Calculated properties

Q: What does transition-state theory on ωB97M-V//r2SCAN+rVV10 give for the reaction O-H* + InMe3 → O-InMe2* + CH4 (InMe3 = trimethylindium) at a full inhibitor layer of aniline (bound by aniline + OH* → C6H6N* + H2O; 4.2 per nm²), less one molecule per cell, on amorphous HfO2 with 6.7×10¹⁴ OH/cm² (1.19 nm² cell, gas at 10 Pa) (remark: not checked against measurements; one patch of a glass that a learned potential made; with estimated vibrations)?
A: The Arrhenius activation energy of the reaction from the adsorbed state (250 °C) is 0.42 eV, the log10 of the rate constant of the reaction from the adsorbed state in s⁻¹ (250 °C) is 5.6, the log10 of the reverse rate constant in s⁻¹ (250 °C) is -6.8, the Arrhenius activation energy of desorption of the gaseous product (250 °C) is 0.11 eV, the log10 of the rate constant of desorption of the gaseous product in s⁻¹ (250 °C) is 11.9 and the log10 of the reaction probability per collision (250 °C) is -3.4.

Q: What does transition-state theory on r2SCAN+rVV10 give for the reaction [C3H3N2]* + HfCl4 → Cl* + [C3H3N2]HfCl3* at a full inhibitor layer of imidazole (bound by imidazole → C3H3N2* + ½ H2; 4.4 per nm²) on clean Ru(0001) (1.57 nm² cell, gas at 10 Pa) (remark: not checked against measurements; from a constrained structure, not a true saddle; the top may be a constrained point on the way into the layer; with estimated vibrations)?
A: The Arrhenius activation energy of the reaction from the adsorbed state (250 °C) is 1.47 eV, the log10 of the prefactor of the reaction from the adsorbed state in s⁻¹ (250 °C) is 13.1, the log10 of the rate constant of the reaction from the adsorbed state in s⁻¹ (250 °C) is -1.0, the log10 of the reverse rate constant in s⁻¹ (250 °C) is 0.3 and the log10 of the forward rate per site in s⁻¹, ignoring the reverse reaction (250 °C) is -1.0.

Task: estimate the transition-state theory on r2SCAN+rVV10 result for the reaction C5H14NSi* + H2 → SiMe3(NMe2) + H* at a full inhibitor layer of (dimethylamino)trimethylsilane (bound by SiMe3(NMe2) → SiC5H14N* + ½ H2; 2.0 per nm²) on clean W(110) (1.48 nm² cell, gas at 10 Pa) (remark: this method missed its lab check on layers' densities and losses; the saddle may be that of another motion).
Answer: Arrhenius activation energy of the reaction from the adsorbed state (250 °C) 0.27 eV, log10 of the prefactor of the reaction from the adsorbed state in s⁻¹ (250 °C) 10.1, log10 of the rate constant of the reaction from the adsorbed state in s⁻¹ (250 °C) 7.5, log10 of the reverse rate constant in s⁻¹ (250 °C) 5.7 and log10 of the reaction probability per collision (250 °C) -4.6

Q: What does transition-state theory on ωB97M-V//r2SCAN+rVV10 give for the reaction Mo(NMe2)3* + H2 → MoH(NMe2)2* + HNMe2 on methylated amorphous SiO2 (a model of SiOCH), with 2.8 Si-CH3 and 1.4 OH per nm², carrying the product of O-H* + Mo(NMe2)4 → O-Mo(NMe2)3* + HNMe2 (1.45 nm² cell, gas at 10 Pa) (remark: not checked against measurements; a bond of the adsorbed molecule is much longer than in the gas; one patch of a glass that a learned potential made; the reference surface isn't in its lowest form; the reference surface relaxed to a lower form; the slab may have a lower form)?
A: The Arrhenius activation energy of the reaction from the adsorbed state (250 °C) is 0.94 eV and the log10 of the rate constant of the reaction from the adsorbed state in s⁻¹ (250 °C) is 3.9.